Q: What does PBEsol give for CsRbTe (P4/nmm, tetragonal)?
A: The shear modulus (Hill average) is 4.95 GPa, the Young's modulus (Hill average) is 13.05 GPa, the elastic constant C11 is 18.51 GPa, the elastic constant C12 is 9.29 GPa and the elastic constant C13 is 8.27 GPa.

Q: What does GFN1-xTB (tight binding) give for Pb4SnSe2Te3 (R3m, rhombohedral)?
A: The shear modulus (Hill average) is 50.60 GPa, the Young's modulus (Hill average) is 129.6 GPa, the elastic constant C11 is 167.3 GPa, the elastic constant C12 is 40.60 GPa, the elastic constant C13 is 87.18 GPa and the elastic constant C33 is 122.8 GPa.

Q: What does PET-OMat-S (machine-learned potential) give for Hf2ZrAl3 (Cmmm, orthorhombic)?
A: The shear modulus (Hill average) is 53.51 GPa, the Young's modulus (Hill average) is 137.1 GPa, the Poisson's ratio (Hill average) is 0.281, the longitudinal speed of sound in a polycrystal is 4.774 km/s, the transverse speed of sound in a polycrystal is 2.633 km/s and the elastic Debye temperature is 327.5 K.

Q: What does MACE-MPA-0 (machine-learned potential) give for MnPdPt2O6 (Cmmm, orthorhombic) (remark: not the ground state)?
A: The shear modulus (Hill average) is 64.60 GPa, the Young's modulus (Hill average) is 172.3 GPa, the highest zone-centre vibration of the computed cell is 663.9 cm⁻¹, the energy of mixing from MnPt3O6 and MnPd3O6 in the Cmmm structure is -31.48 meV/atom, the Poisson's ratio (Hill average) is 0.334 and the longitudinal speed of sound in a polycrystal is 5.322 km/s.

Task: estimate the r²SCAN result for LuSbSe (I4/mmm).
Answer: shear modulus (Hill average) 38.73 GPa, Young's modulus (Hill average) 99.43 GPa, elastic constant C11 138.1 GPa, elastic constant C12 78.38 GPa, elastic constant C13 25.82 GPa and elastic constant C33 155.8 GPa

Q: What does PBEsol give for CuCd2GaSe4 (I-4, tetragonal)?
A: The shear modulus (Hill average) is 21.20 GPa, the Young's modulus (Hill average) is 56.94 GPa, the elastic constant C11 is 78.78 GPa, the elastic constant C12 is 52.31 GPa, the elastic constant C13 is 51.69 GPa and the elastic constant C33 is 74.61 GPa.

Task: estimate the MACE-MPA-0 (machine-learned potential) result for BaMg2Cu2 (I4/mmm, tetragonal).
Answer: shear modulus (Hill average) 17.36 GPa, Young's modulus (Hill average) 44.71 GPa, elastic constant C11 49.47 GPa, elastic constant C12 24.00 GPa, elastic constant C13 28.63 GPa and elastic constant C33 56.67 GPa

Task: estimate the PET-MAD-S 1.6 (machine-learned potential) result for RhIn2 (Fm-3m).
Answer: shear modulus (Hill average) 23.57 GPa, Young's modulus (Hill average) 65.65 GPa, Poisson's ratio (Hill average) 0.393, longitudinal speed of sound in a polycrystal 3.915 km/s, transverse speed of sound in a polycrystal 1.644 km/s and elastic Debye temperature 200.3 K

Task: estimate the MACE-MPA-0+D3(BJ) (machine-learned potential) result for SnZr2S3Se3 (P3m1, trigonal).
Answer: shear modulus (Hill average) 23.54 GPa, Young's modulus (Hill average) 59.03 GPa, elastic constant C11 123.9 GPa, elastic constant C12 31.08 GPa, elastic constant C13 8.81 GPa and elastic constant C33 52.88 GPa

Task: estimate the PET-MAD-S 1.6+D3(BJ) (machine-learned potential) result for CaMoN2 (P63/mmc).
Answer: shear modulus (Hill average) 160.5 GPa, Young's modulus (Hill average) 388.4 GPa, elastic constant C11 435.4 GPa, elastic constant C12 153.6 GPa, elastic constant C13 87.14 GPa and elastic constant C33 482.7 GPa

Task: estimate the N12 result for MgCd3Hg2Se6 (P3m1, trigonal).
Answer: shear modulus (Hill average) 15.45 GPa, Young's modulus (Hill average) 41.79 GPa, elastic constant C11 69.28 GPa, elastic constant C12 39.82 GPa, elastic constant C13 32.42 GPa and elastic constant C33 77.59 GPa

Task: estimate the MACE-MPA-0 (machine-learned potential) result for ScPO4 (Cmmm, orthorhombic).
Answer: shear modulus (Hill average) 123.9 GPa, Young's modulus (Hill average) 310.0 GPa, Poisson's ratio (Hill average) 0.251, longitudinal speed of sound in a polycrystal 9.669 km/s, transverse speed of sound in a polycrystal 5.576 km/s and elastic Debye temperature 863.7 K

Q: What does PET-MAD-S 1.6 (machine-learned potential) give for LiAlSe2 (P-3m1)?
A: The shear modulus (Hill average) is 31.25 GPa, the Young's modulus (Hill average) is 78.86 GPa, the elastic constant C11 is 129.2 GPa, the elastic constant C12 is 47.68 GPa, the elastic constant C13 is 17.20 GPa and the elastic constant C33 is 90.50 GPa.

Task: estimate the optPBE-vdW result for Ga3AlAs2Sb2 (Pmm2).
Answer: shear modulus (Hill average) 30.62 GPa, Young's modulus (Hill average) 76.29 GPa, Poisson's ratio (Hill average) 0.246, Vickers hardness (empirical estimate) 4.623 GPa, longitudinal speed of sound in a polycrystal 4.345 km/s and transverse speed of sound in a polycrystal 2.523 km/s

Task: estimate the PBEsol result for SrPtZn (P63/mmc).
Answer: shear modulus (Hill average) 27.17 GPa, Young's modulus (Hill average) 71.70 GPa, elastic constant C11 129.2 GPa, elastic constant C12 81.97 GPa, elastic constant C13 41.07 GPa and elastic constant C33 67.49 GPa

Q: What does r²SCAN give for NaLiZnGeSe4 (Pc, monoclinic)?
A: The shear modulus (Hill average) is 12.33 GPa, the Young's modulus (Hill average) is 33.00 GPa, the highest zone-centre vibration of the computed cell is 330.5 cm⁻¹, the Poisson's ratio (Hill average) is 0.339, the longitudinal speed of sound in a polycrystal is 3.585 km/s and the transverse speed of sound in a polycrystal is 1.771 km/s.